DFT (PBEsol) run on dimerized Si(100)-(2×1) slab with one Si–OH and one Si–H bond per dimer (all Si–OH on the same side of the row), band of the Si-O stretch of OH bonded to Si (one mode per cell) at the reacting site before the step O-H* + SiMe3(NMe2) → O-SiMe3* + HNMe2, 1.2 nm² surface cell finished: mean length of the stretching bonds = 1.677 Å
DFT (PBEsol) run on (101) surface of α-cristobalite SiO₂ with 4.9 Q³ silanols/nm², band of the antisymmetric N-C stretch of CH3 bonded to N (mixed with the rock of CH3 bonded to N; the higher in wavenumber of 2 such; one mode per cell) at the reacting site after the step O-H* + HfCp(NMe2)3 → O-Hf(C5H5)(NMe2)2* + HNMe2, 1.6 nm² surface cell (remark: the product may have lower forms) finished: mean length of the stretching bonds = 1.445 Å